Calculations on BiCuSI2 in P3m1 with r2SCAN+rVV10 yield a volumetric mass density of 6.11 g cm⁻³, an energy relative to competing phases of 49 meV atom⁻¹ and an E_coh per atom of 2.91 eV atom⁻¹.
Calculations on the (131) surface plane of holmium erbium selenide (Ho3Er2Se6) in C2/m with r2SCAN+rVV10 yield a workfunction of 2.8 eV.
With r2SCAN, we obtain for Pt2Te in P63/mmc a volumetric mass density of 14.65 g cm⁻³, an energy relative to competing phases of 65 meV atom⁻¹, an E_coh per atom of 4.73 eV atom⁻¹ and a density of states at the Fermi energy of 0.50 per eV per atom.
With HSE06 with spin-orbit coupling, we obtain for CuHgBeGaTe4 in I-4 a ΔE_g (smallest vertical gap minus band gap, HSE06 with SOC) of 0.00 eV and a HSE06 band gap reduction due to spin-orbit coupling of 0.27 eV.